Computed values

Formula; Space group; System; Functional; Remark; Surface energy γ [J/m²]
tetragonal Heusler MnRh2Sb(100) slab; -; thickness t = 4.1 Å; MACE-MPA-0 (machine-learned potential); -; 1.2
Ge2SeTe(11-20) slab; R3m, rhombohedral; thickness t = 6.1 Å; hybrid DFT (HSE06); -; 0.3
SrPdAuSi2; I-4m2; (100) surface, 4.3 Å film; DFT-PBEsol; -; 1.0
Co3Ag2Al(100) slab; C2/m, monoclinic; thickness t = 12.2 Å; WC; doubtful: it includes the strain energy of another functional's geometry; 2.1
BaZn2Si2(100) slab; I4/mmm, tetragonal; thickness t = 4.4 Å; r2SCAN+SOC; -; 0.8
HfPd2Cu(110) slab; P4/mmm, tetragonal; thickness t = 7.1 Å; hybrid DFT (HSE06); doubtful: it includes the strain energy of another functional's geometry; 1.5
Ta8Rh(110) slab; I4/mmm, tetragonal; thickness t = 13.6 Å; r2SCAN+SOC; doubtful: it includes the strain energy of another functional's geometry; 2.9
Co3Si; Pmmn; (100) surface, 7.9 Å film; DFT (r2SCAN); -; 1.7
Sb3Te2Se2(110) slab; C2/m, monoclinic; thickness t = 12.2 Å; DFT-PBEsol; -; 0.3
InGaF6; R-3; (11-20) surface, 12.9 Å film; HISS; doubtful: it includes the strain energy of another functional's geometry; 0.8
RbCaCl3; P4/mbm; (101) surface, 8.7 Å film; DFT-PBEsol; -; 0.3
PbVAsO6; P312; (11-20) surface, 7.5 Å film; DFT-PBEsol; -; 0.5
ScHfZn2(110) slab; P4/mmm, tetragonal; thickness t = 9.2 Å; MS1; doubtful: it includes the strain energy of another functional's geometry; 1.6
CoNiCu3; R3m; (11-20) surface, 3.7 Å film; hybrid DFT (HSE06); doubtful: it includes the strain energy of another functional's geometry; 1.6
Co2Ni(101) slab; I4_1/amd, tetragonal; thickness t = 10.3 Å; r2SCAN+rVV10; doubtful: it includes the strain energy of another functional's geometry; 3.0
Sn2Se3; Pnma; (001) surface, 21.4 Å film; hybrid DFT (HSE06); doubtful: it includes the strain energy of another functional's geometry; 0.0
Pd2Cu2InSn(100) slab; I4mm, tetragonal; thickness t = 5.6 Å; vdW-DF2; doubtful: it includes the strain energy of another functional's geometry; 0.7
YbCuSb2; P4/nmm; (100) surface, 12.9 Å film; hybrid DFT (HSE06); doubtful: it includes the strain energy of another functional's geometry; 0.7
Hf2ZrCo3; P4/mmm; (110) surface, 8.8 Å film; DFT (r2SCAN); doubtful; 2.2
LaAg2Al2(100) slab; I4/mmm, tetragonal; thickness t = 4.5 Å; hybrid DFT (HSE06); doubtful: it includes the strain energy of another functional's geometry; 1.2
HfIn2; Cmmm; (010) surface, 13.5 Å film; AM05; doubtful: it includes the strain energy of another functional's geometry; 1.3
MgBe2Te3(010) slab; Cc, monoclinic; thickness t = 6.3 Å; r2SCAN+D3(BJ); -; 0.6
Ti3NbC2N2; R3m; (11-20) surface, 7.6 Å film; PET-MAD-S 1.6 (machine-learned potential); -; 3.3
AgCu2; P3112; (0001) surface, 13.0 Å film; AM05; doubtful: it includes the strain energy of another functional's geometry; 1.5
ScNiGe; Pnma; (010) surface, 6.1 Å film; DFT (LDA); doubtful: it includes the strain energy of another functional's geometry; 2.2
InGa2BAs4(11-20) slab; R3m, rhombohedral; thickness t = 7.8 Å; HSE03; doubtful: it includes the strain energy of another functional's geometry; 0.4
Zn2Al7(10-10) slab; P-31m, trigonal; thickness t = 12.7 Å; r2SCAN+D3(BJ); -; 1.2
Fe2Mo; P63/mmc; (10-10) surface, 8.0 Å film; EAM (force field); -; 2.2
UAsS; P4/nmm; (100) surface, 3.8 Å film; DFT (r2SCAN); doubtful: it includes the strain energy of another functional's geometry; 0.9
ZrPd2Sb; P63/mmc; (10-10) surface, 3.8 Å film; hybrid DFT (HSE06); doubtful: it includes the strain energy of another functional's geometry; 1.6
ZnSb2(001) slab; P2_1/c, monoclinic; thickness t = 4.3 Å; DFT (r2SCAN); -; 0.4
NbAu4(101) slab; I4/mmm, tetragonal; thickness t = 8.6 Å; rev-vdW-DF2; doubtful: it includes the strain energy of another functional's geometry; 1.7